Simulation summary

Task: estimate the GGA-PBEsol result for a perovskite BaZrO3 supercell of 8 formula units with 1 Zr vacancy and 2 O vacancies (lowest-energy ordering sampled, stress-free Pm structure, pseudocubic axes labeled so that a ≤ b ≤ c) (remark: not checked against measurements; its symmetry isn't settled; includes local shifts around the defects).
Answer: mean polar displacement of Zr along a 0.043 Å, mean polar displacement of Zr along b 0.061 Å and mean polar displacement of Zr along c 0.000 Å

Task: estimate the DFT-LDA result for perovskite SrZrO3 with 1 W substituting for Zr and 1 Sr vacancy per 8 formula units (most favorable arrangement found, cell and ions relaxed, space group P1, referred to pseudo-cubic axes a ≤ b ≤ c) (remark: not checked against measurements; includes local shifts around the defects).
Answer: mean polar displacement of Zr along a 0.015 Å, mean polar displacement of Zr along b 0.011 Å and mean polar displacement of Zr along c 0.041 Å

Task: estimate the GGA-PBEsol result for perovskite BaZrO3 with 2 Ga substituting for Zr and 1 O vacancy per 8 formula units (energetically lowest arrangement found, zero-stress geometry, Amm2, pseudocubic a ≤ b ≤ c (a shortest, c longest)) (remark: not checked against measurements; includes local shifts around the defects).
Answer: mean polar displacement of Zr along a 0.004 Å, mean polar displacement of Zr along b 0.004 Å, mean polar displacement of Zr along c 0.000 Å and ionic polarization from formal charges 0.5 μC/cm²